crystal, case, method, remark, result
clean Cu(100), "ordered monolayer of the carboxylic acid C12H25NO2 (R-COOH → RCOO* + ½ H2, R = 11-aminoundecyl), coverage 3.94 molecules nm⁻², 1 per surface cell", rev-vdW-DF2, not checked against measurements, grafting energy per molecule from the vapour onto the ungrafted surface (favourable when negative) -1.88 eV; area-normalized reaction energy with respect to the uncoated substrate and the vapor (negative values favorable) -7.4 eV/nm²; work function Φ of the uncoated substrate 4.82 eV
clean Pt(111), "ordered monolayer of the phosphonic acid C12H11O3P (R-PO(OH)2 → RPO3H* + ½ H2, R = biphenyl-4-yl), coverage 3.75 molecules nm⁻², 1 per surface cell", optB88-vdW on rev-vdW-DF2 geometries, not checked against measurements, grafting energy per molecule from the vapour onto the ungrafted surface (favourable when negative) -1.83 eV